With PBEsol, we obtain for RbKSc2As2O [I4mm] a computed band-gap energy of 0.00 eV.

With r2SCAN, we obtain for Ag7Pd2(10-10) surface [P-31m, #162] (slab thickness = 12.8 Å) a computed band-gap energy of 0.00 eV.

With LDA, we obtain for Zn2Cd3S2Te3(100) surface [Imm2, #44] (slab thickness = 4.3 Å) a computed band-gap energy of 1.23 eV.

Calculations on Nb3N [Pnma, #62] with HISS+SOC yield a computed band-gap energy of 0.00 eV.

Calculations on Ga4NPAs2(100) surface [I-42m, #121] (slab thickness = 10.6 Å) with HSE06 yield a computed band-gap energy of 0.80 eV.

With BLYP, we obtain for CoRu2 [P-6m2, #187] a computed band-gap energy of 0.00 eV.

With PBEsol, we obtain for Cu2Ni2Ru(10-11) surface [R-3m, #166] (slab thickness = 6.6 Å) a computed band-gap energy of 0.00 eV.

With HSE06, we obtain for a film, in (001) orientation, of Ga2Zn2Au5 (film thickness ~10 Å, plane indexed on the ordered lattice, Pt replacing the outermost Au atoms) a computed band-gap energy of 0.00 eV.